Computed values

| Crystal | Symmetry | Functional | Result |
|---|---|---|---|
| GaBiTeSe | Cm | DFT-r2SCAN | mean separation ⟨d⟩ between tellurium and its 6 closest neighbors 3.139 angstrom; mean separation ⟨d⟩ between selenium and its 6 closest neighbors 3.025 angstrom |
| K₂SnHfTe₄ | No. 10 | DFT-r2SCAN | mean separation ⟨d⟩ between tellurium and its 6 closest neighbors 3.283 angstrom |
| Mg₅CdTe₂SSe₃ | No. 25 | DFT-HSE06 | mean separation ⟨d⟩ between tellurium and its 6 closest neighbors 2.907 angstrom |
| NaSr₂AcTe₃Se | No. 6 | DFT-HSE06 | mean separation ⟨d⟩ between tellurium and its 6 closest neighbors 3.302 angstrom; mean separation ⟨d⟩ between selenium and its 6 closest neighbors 3.227 angstrom |
| La₃Y₃Bi₃TeSe₂ | No. 8 | DFT-r2SCAN | mean separation ⟨d⟩ between tellurium and its 6 closest neighbors 3.173 angstrom; mean separation ⟨d⟩ between selenium and its 6 closest neighbors 3.065 angstrom |
| Ba2SrPbTe3S | Pm | DFT-r2SCAN | mean separation ⟨d⟩ between tellurium and its 6 closest neighbors 3.396 angstrom; mean separation ⟨d⟩ between sulfur and its 6 closest neighbors 3.276 angstrom |
| Zr4Te3S | Pm | DFT-r2SCAN | mean separation ⟨d⟩ between tellurium and its 6 closest neighbors 2.950 angstrom; mean separation ⟨d⟩ between sulfur and its 6 closest neighbors 2.800 angstrom |